First-principles data

Al2 Ba3 Ga4 (C2/m) | r²SCAN | optical reflectivity R at 450 nm 51 % | optical reflectivity R at 550 nm 46 % | optical reflectivity R at 633 nm 47 % | optical reflectivity R at 650 nm 47 %
B1 C1 Co1 Hf1 (P4/nmm) | r²SCAN | optical reflectivity R at 450 nm 47 % | optical reflectivity R at 550 nm 51 % | optical reflectivity R at 633 nm 56 % | optical reflectivity R at 650 nm 56 %
MgTa3Ru4 (I4/mmm) | r²SCAN | optical reflectivity R at 450 nm 56 % | optical reflectivity R at 550 nm 54 % | optical reflectivity R at 633 nm 53 % | optical reflectivity R at 650 nm 53 %
Zr6CO (P-31c) | r²SCAN | optical reflectivity R at 450 nm 50 % | optical reflectivity R at 550 nm 54 % | optical reflectivity R at 633 nm 54 % | optical reflectivity R at 650 nm 53 %
Au1 Tl2 (I4/mcm) | r²SCAN | optical reflectivity R at 450 nm 69 % | optical reflectivity R at 550 nm 67 % | optical reflectivity R at 633 nm 67 % | optical reflectivity R at 650 nm 67 %
Ge1 In1 Ir1 (Pnma) | r²SCAN | optical reflectivity R at 450 nm 46 % | optical reflectivity R at 550 nm 49 % | optical reflectivity R at 633 nm 46 % | optical reflectivity R at 650 nm 47 %
Ag1 La2 Ru1 (P4/mmm) | r²SCAN | optical reflectivity R at 450 nm 55 % | optical reflectivity R at 550 nm 54 % | optical reflectivity R at 633 nm 51 % | optical reflectivity R at 650 nm 51 %
Au6 Ca1 Ga1 (P4/mmm) | r²SCAN | optical reflectivity R at 450 nm 52 % | optical reflectivity R at 550 nm 66 % | optical reflectivity R at 633 nm 72 % | optical reflectivity R at 650 nm 73 %
Mg5ZnGa (P4/mmm) | r²SCAN | optical reflectivity R at 450 nm 80 % | optical reflectivity R at 550 nm 79 % | optical reflectivity R at 633 nm 82 % | optical reflectivity R at 650 nm 82 %
Ca2 Ge3 Pt5 (Ibam) | r²SCAN | optical reflectivity R at 450 nm 47 % | optical reflectivity R at 550 nm 50 % | optical reflectivity R at 633 nm 56 % | optical reflectivity R at 650 nm 56 %
Rh5 Sc2 Si2 Sn1 (P4/mbm) | r²SCAN | optical reflectivity R at 450 nm 44 % | optical reflectivity R at 550 nm 48 % | optical reflectivity R at 633 nm 50 % | optical reflectivity R at 650 nm 50 %
Al3 Ca2 Pt1 (P63/mmc) | r²SCAN | optical reflectivity R at 450 nm 56 % | optical reflectivity R at 550 nm 51 % | optical reflectivity R at 633 nm 55 % | optical reflectivity R at 650 nm 55 %